| Formula | Space group | Case | Functional | Remark | IP [eV] |
|---|---|---|---|---|---|
| ScInAlN3(010) slab | Imm2 | t_film = 6.7 Å | WC | - | 4.46 |
| W2Se3S | Cm | isolated sheet, layer count 2 | PBE+D3(BJ) | doubtful | 5.28 |
| GaAlNAs(11-20) slab | P3m1 | t_film = 5.4 Å | r2SCAN | - | 5.33 |
| InAlNSb(11-20) slab | R3m | t_film = 3.8 Å | LDA | - | 5.43 |
| SrSnSe2(11-20) slab | R-3m | t_film = 8.8 Å | LAK | - | 4.19 |
| Sn3Ge3SeS2Te3(010) slab | Cm | t_film = 6.2 Å | HSE06@PBE | - | 4.71 |
| Pb2SnTiO6 | I4/m | (100) surface, 11.4 Å film | PBEsol | - | 5.90 |
| In2GaP2As | Imm2 | (010) surface, 6.2 Å film | PBE | - | 4.99 |
| Al2AsBi(11-20) slab | P3m1 | t_film = 6.4 Å | HSE06 | - | 5.02 |
| HfZrSe4 | P21/m | isolated sheet, 1 ML | PBE+D3(BJ) | - | 5.49 |
| Ga2NP | R3m | (11-20) surface, 7.0 Å film | PBEsol | - | 5.32 |
| B6C3SeS2 | - | point defect Te(S) in a sheet, substitution level 1/6 | HSE06 | doubtful | 4.87 |
| Ga3TeS2 | - | isolated sheet | LDA | - | 5.74 |
| Ge3SSeTe(010) slab | Cm | t_film = 6.0 Å | PW91 | - | 5.08 |
| Ga2TeSe | P3m1 | isolated sheet, 1 ML | HSE06@PBE | doubtful | 5.80 |
| chalcopyrite CuGaSe2(110) slab | I-42d | t_film = 4.0 Å | LDA | - | 5.87 |
| Bi2Sb2Se3STe2 | Pm | sheet, 2 layers | HSE06+D3(BJ) | doubtful | 5.65 |
| ScAlN2(11-20) slab | P3m1 | t_film = 10.0 Å | HSE06 | - | 4.95 |
| GeSi2C2Sn | P3m1 | (11-20) surface, 7.1 Å film | PBEsol | - | 4.40 |
| Ga2AlAs3(010) slab | Imm2 | t_film = 6.0 Å | HSE06@PBE | - | 5.59 |
| Ga3N2As(100) slab | Imm2 | t_film = 5.1 Å | PBEsol | - | 5.25 |
| CaMoO4 | - | (001)-oriented film, ~8 Å thick, outermost O replaced by S | r2SCAN | - | 6.78 |
| MgHg2S2Se(11-20) slab | P3m1 | t_film = 8.4 Å | r2SCAN+D4 | - | 5.97 |
| TiSnS4 | - | (110) film, about 8 Å thick (on the ordered crystal's own axes), with Te for the outermost S | PBE | - | 5.54 |
| AlGa5Se5S | - | isolated sheet | PW91 | doubtful | 5.92 |
| SnS2 | - | neutral S-on-Sn antisite in a sheet, 36-atom cell | HSE06 | - | 7.09 |
| Bi2Sb2S3Te3 | - | isolated sheet | PW91 | - | 5.59 |
| MgZnSSe(11-20) slab | P3m1 | t_film = 7.9 Å | PBE0@PBE | - | 7.25 |
| YInB2N4(010) slab | Cm | t_film = 5.8 Å | HSE06@PBE | - | 5.15 |
| GeSiO4 | Cmmm | (010) surface, 6.1 Å film | r2SCAN | - | 8.33 |
| half-Heusler TiCoSb(110) slab | F-43m | t_film = 8.3 Å | r2SCAN | - | 4.42 |
| GeZrO4 | Cmmm | (100) surface, 9.8 Å film | PBE | - | 7.42 |